crystal	functional	interface energy E_int [J/m^2]
PtGe2 on GaSb(110)	DFT-r2SCAN	0.54